Calculated properties

1. C8H16FeN4Na2O4S2 (P21/c): r²SCAN+rVV10 bulk-to-shear modulus ratio 1.83, longitudinal acoustic velocity 4.88 km s⁻¹, transverse acoustic velocity 2.75 km s⁻¹, Debye velocity 3.05 km s⁻¹, θ_Debye 422 K, minimum lattice contribution to the thermal conductivity 1.2 W m⁻¹ K⁻¹
2. Cu2MgSiSe4 (I-42m): HSE06 calculated band gap Eg 2.0 eV
3. monoclinic RuTlCl6 (C2/c): HSE06 calculated band gap Eg 0.6 eV
4. tetragonal ordered SrZn2In0.5Ga1.5 (P-4m2): r2SCAN single-crystal elastic constant C11 112 GPa, single-crystal elastic constant C12 13.2 GPa, single-crystal elastic constant C13 41.2 GPa, single-crystal elastic constant C33 102 GPa, single-crystal elastic constant C44 39.6 GPa, single-crystal elastic constant C66 30.8 GPa
5. monoclinic Bi2Pd2Sr (P2_1/m): r²SCAN+rVV10 R at λ = 450 nm 32 %, R at λ = 550 nm 45 %, R at λ = 633 nm 56 %, R at λ = 650 nm 58 %
6. tetragonal CuIr3La2As4 (P-4m2): r2SCAN magnitude of CQ(Cu) 3.81 MHz, highest pure quadrupole resonance frequency of copper 1.91 MHz
7. K3PaSn2O6 (P-3m1): r²SCAN shifted to the HSE06 gap photon energy at which the direct absorption coefficient reaches 1 μm⁻¹ 4.10 eV, calculated energy difference ΔE (absorption onset minus band gap) 0.90 eV, photon energy at which the direct absorption coefficient reaches 10 μm⁻¹ 4.14 eV, α_direct at λ = 589 nm 0.00 per μm, ideal solar conversion efficiency of a 0.5 micron thick PV cell without phonon-assisted absorption 0.0 %
8. orthorhombic TiCu2Tl2Te4 (C222): r²SCAN+rVV10 formation energy -0.4 eV per atom
9. monoclinic TlNaBr3 (C2/c): r²SCAN+rVV10 mean atoms-in-molecules (AIM) charge on Na 0.89 e, mean atoms-in-molecules (AIM) charge on Tl 0.92 e, mean atoms-in-molecules (AIM) charge on Br -0.60 e
10. monoclinic Ag6Sc2Y (C2/m): r2SCAN volume 20 Å³ per atom
11. orthorhombic In2NiZr (Cmcm): r2SCAN unscreened Drude ħω_p 2.68 eV, lowest of the three principal unscreened plasma energies 2.36 eV, lowest plasmon frequency 13.51 eV, fraction of incident sunlight absorbed by an opaque specimen 46 %, visible light transmittance of a 10 nm film 26 %, spectral extent of optical hyperbolicity 0.00 eV
12. monoclinic CrGa2InSe6 (C2/c): r2SCAN hole effective mass at 7° from the normal to the bc plane 0.35 mₑ, hole mass along the b-axis 3.1 mₑ, hole band mass in a direction inclined at 7° to [001] 4.1 mₑ
13. BaY4In5 (P4/mmm): r2SCAN average Bader volume of Ba 29.7 Å^3, average Bader volume of Y 18.8 Å^3, average Bader volume of In 36.2 Å^3
14. orthorhombic ordered BaGe0.5Si1.5 (Fmmm): r2SCAN reflectance dip wavelength 390 nm, R at the reflectance dip 36 %
15. rhombohedral SnY2I2 (R-3m): r²SCAN+rVV10 me* 0.36 mₑ
16. monoclinic AcTlI4 (C2/m): r²SCAN+rVV10 hole density-of-states effective mass 2.1 mₑ, valence band effective density of states Nv at 300 K 7.7e+19 per cm³, valence-band separation Ev1 − Ev2 0.50 eV